formula  system  method  remark  result
amorphous InGaZnO4  Ga atom (bonded to 5 O; 3.94 Å from the defect) at an O vacancy holding one H (charge +1; as H on metal; the missing O was bonded to 2 In and 1 Ga; nearest metals Ga at 1.9 Å, In at 2.1 Å, In at 2.7 Å, In at 3.5 Å and In at 3.6 Å)  LAK on r²SCAN geometries  such values missed their lab check; a learned potential made the glass  quadrupole coupling C_Q of ⁷¹Ga -13.5 MHz
Ga2O3 in the amorphous state  Ga atom (bonded to 5 O; 3.88 Å from the defect) at interstitial H (charge +1; as a hydroxyl; nearest metals Ga at 2.4 Å, Ga at 2.5 Å, Ga at 2.5 Å, Ga at 2.7 Å and Ga at 2.8 Å)  r²SCAN  such values missed their lab check; a learned potential made the glass  quadrupole coupling C_Q of ⁷¹Ga -19.1 MHz; field-gradient asymmetry η 0.87
amorphous In-Ga-Zn oxide (In:Ga:Zn = 1:3:2)  Ga atom (bonded to 4 O; 2.73 Å from the defect) at interstitial H (charge -1; as a hydroxyl; nearest metals Zn at 2.6 Å, Ga at 2.6 Å, Ga at 2.7 Å, In at 3.3 Å and In at 3.3 Å)  LAK on r²SCAN geometries  such values missed their lab check; a learned potential made the glass; metals trap two of the electrons, and in HSE06 such forms are almost never as stable as charge +1; the sign means little, as η is near 1  quadrupole coupling C_Q of ⁷¹Ga 18.5 MHz
amorphous In-Ga-Zn oxide (In:Ga:Zn = 1:2:1)  Ga atom (bonded to 4 O; 3.06 Å from the defect) (the lower in coupling of 2 such) at interstitial H (charge +1; as a hydroxyl; nearest metals Ga at 2.4 Å, Ga at 2.4 Å, Zn at 2.4 Å, Ga at 2.7 Å and Zn at 2.8 Å)  LAK on r²SCAN geometries  such values missed their lab check; a learned potential made the glass  quadrupole coupling C_Q of ⁷¹Ga 11.7 MHz
amorphous In-Ga oxide (In:Ga = 1:5)  Ga atom (bonded to 4 O; 3.42 Å from the defect) at interstitial H (charge -1; as H on metal; nearest metals Ga at 1.6 Å, Ga at 2.6 Å, Ga at 3.1 Å, Ga at 3.2 Å and Ga at 3.3 Å)  r²SCAN  such values missed their lab check; a learned potential made the glass; usually not the lowest form at this charge; the sign means little, as η is near 1  quadrupole coupling C_Q of ⁷¹Ga 20.5 MHz; field-gradient asymmetry η 0.91